DFT results

Task: estimate the HSE result for sodium nickel oxide (#14).
Answer: E_f -1.3 eV atom⁻¹

Task: estimate the GGA-PBEsol result for As4Pd3PtSr4 (#5).
Answer: E_f -1.0 eV atom⁻¹

Task: estimate the r2SCAN+D3(BJ) result for AcHgIO6 (#149).
Answer: E_f -1.4 eV atom⁻¹

Task: estimate the optB86b-vdW result for ordered In0.5Ga0.5At3 (#5) (remark: doubtful: it includes the strain energy of another functional's geometry).
Answer: E_f -0.5 eV atom⁻¹

Experiment gives NiSi2 (Fm-3m) a formation enthalpy of -86.5 kJ/mol (298 K).
Task: estimate the LDA result for CaF2-type nickel disilicide (remark: doubtful: it includes the strain energy of another functional's geometry).
Answer: E_f -0.5 eV atom⁻¹

Q: What does r2SCAN+D3(BJ) give for Ag2BrCl2I (#1)?
A: The E_f is -0.5 eV atom⁻¹.

Task: estimate the r²SCAN result for Au2Ti3 (#139).
Answer: E_f -0.3 eV atom⁻¹

Task: estimate the LDA result for La2IrRh (Fm-3m) (remark: doubtful: it includes the strain energy of another functional's geometry).
Answer: E_f -0.5 eV atom⁻¹

Task: estimate the vdW-DF2 result for W3MoN4 (P3m1) (remark: doubtful: it includes the strain energy of another functional's geometry).
Answer: E_f -0.2 eV atom⁻¹

Task: estimate the SevenNet-l3i5+D3(BJ) (machine-learned potential) result for Bi4CdSr4Zn (#8) (remark: doubtful: it relaxed to a cell whose proportions differ from the given one's by over 8%).
Answer: E_f -0.7 eV atom⁻¹

Task: estimate the r²SCAN result for BrCuGa2S3 (#8).
Answer: E_f -0.8 eV atom⁻¹

Q: What does PET-MAD-S 1.6 (machine-learned potential) give for Cd2Ge2BiAs3 (C2)?
A: The E_f is -0.1 eV atom⁻¹.